* *CH2 → *CH + *H over Rh(211): harmonic transition-state theory on RPBE//rev-vdW-DF2 log10(kf/s⁻¹) at 200 °C 10.1, log10(kf/s⁻¹) at 300 °C 10.5, log10(kf/s⁻¹) at 400 °C 10.9, 300 °C reverse rate constant per site at unit coverages, log10(k/s⁻¹) 7.3
* breakdown of SiH3SiH2 already adsorbed on ruthenium (0001) into SiH3* and SiH2*: harmonic transition-state theory on r2SCAN+rVV10//rev-vdW-DF2 (remark: the same calculation in rev-vdW-DF2 missed its lab check on barriers; an adsorbate has partly split) log10(kf/s⁻¹) at 200 °C 9.0, log10(kf/s⁻¹) at 300 °C 9.7, log10(kf/s⁻¹) at 400 °C 10.1
* Ir(C2H4)2–acac bond cleavage in Ir(C2H4)2(acac)*, leaving Ir(C2H4)2* and acac*, on Ir(111), acac: acetylacetonate: harmonic transition-state theory on r2SCAN+rVV10//rev-vdW-DF2 (remark: the same calculation in rev-vdW-DF2 missed its lab check on barriers; it probably has a faster way to split; DFT didn't follow the whole path) log10(kf/s⁻¹) at 200 °C 8.6, log10(kf/s⁻¹) at 300 °C 9.4, log10(kf/s⁻¹) at 400 °C 10.0, 300 °C reverse rate constant per site at unit coverages, log10(k/s⁻¹) 2.5, log₁₀ of the surface reaction probability per collision from the gas phase at 300 °C 0.0
* elementary step CCCC_ads → 2 C2_ads at the Si-terminated tetragonal MoSi2(112) surface: harmonic transition-state theory on rev-vdW-DF2 (remark: this method missed its lab check on barriers; the saddle has no imaginary mode on a rigid slab; the surface itself rearranges; the barrier may be too low, as DFT didn't follow the whole path) log10(kf/s⁻¹) at 200 °C -5.1, log10(kf/s⁻¹) at 300 °C -1.7, log10(kf/s⁻¹) at 400 °C 0.6, 300 °C reverse rate constant per site at unit coverages, log10(k/s⁻¹) 6.0
* reaction MoH2Cp2* + H* → MoHCp2* + H2* on Mo(110) precovered with 11.4 H per nm², 1.75 nm² surface supercell: harmonic transition-state theory on rev-vdW-DF2 (remark: this method missed its lab check on clean surfaces' barriers; an adsorbed state may be short-lived; the barrier may be far too high, as the path may not begin at the reactant's lowest pose; may be too fast, as any rise to the separated fragments isn't counted) log10 of the forward rate constant in site⁻¹ s⁻¹ at 200 °C and unit coverages -19.5, log10 of the forward rate constant in site⁻¹ s⁻¹ at 300 °C and unit coverages -13.6, log10 of the forward rate constant in site⁻¹ s⁻¹ at 400 °C and unit coverages -9.5
* *BHF2 → *BF2 + *H over W(110): harmonic transition-state theory on optB88-vdW//rev-vdW-DF2 (remark: the same calculation in rev-vdW-DF2 missed its lab check on barriers) log10(kf/s⁻¹) at 200 °C 11.9, log10(kf/s⁻¹) at 300 °C 12.2, log10(kf/s⁻¹) at 400 °C 12.5, 300 °C reverse rate constant per site at unit coverages, log10(k/s⁻¹) 11.0, log₁₀ of the surface reaction probability per collision from the gas phase at 300 °C 0.0
* dissociation of Ta(NH2)Br3* into Ta(NH)Br3* and H* on N-terminated ε-TaN(10-11): harmonic transition-state theory on r2SCAN+rVV10//rev-vdW-DF2 (remark: the same calculation in rev-vdW-DF2 missed its lab check on barriers) log10(kf/s⁻¹) at 200 °C 3.2, log10(kf/s⁻¹) at 300 °C 5.0, log10(kf/s⁻¹) at 400 °C 6.2, 300 °C reverse rate constant per site at unit coverages, log10(k/s⁻¹) -4.6
* the reaction Cu(CH3)* → Cu* + CH3* on Al-terminated θ-CuAl2(001): harmonic transition-state theory on rev-vdW-DF2 (remark: this method missed its lab check on barriers; the saddle has no imaginary mode on a rigid slab) log10(kf/s⁻¹) at 200 °C 8.1, log10(kf/s⁻¹) at 300 °C 8.7, log10(kf/s⁻¹) at 400 °C 9.1
* reaction Ni(dmap)* → Ni(CH3N(CH3)CH2C(CH3)O)* + H* on Ni(111), dmap: 1-dimethylamino-2-propoxide: harmonic transition-state theory on optB88-vdW//rev-vdW-DF2 (remark: the same calculation in rev-vdW-DF2 missed its lab check on barriers) log10(kf/s⁻¹) at 200 °C 5.3, log10(kf/s⁻¹) at 300 °C 6.8, log10(kf/s⁻¹) at 400 °C 7.8, 300 °C reverse rate constant per site at unit coverages, log10(k/s⁻¹) 5.9
* reaction Ni(CH2CHCH2)(Cp)* → Ni(CH2CHCH)(Cp)* + H* on Ni-terminated δ-Ni2Si(100) (axes b < a < c): harmonic transition-state theory on rev-vdW-DF2 (remark: this method missed its lab check on barriers) log10(kf/s⁻¹) at 200 °C 9.5, log10(kf/s⁻¹) at 300 °C 10.0, log10(kf/s⁻¹) at 400 °C 10.4, 300 °C reverse rate constant per site at unit coverages, log10(k/s⁻¹) 10.5, log₁₀ of the surface reaction probability per collision from the gas phase at 300 °C 0.0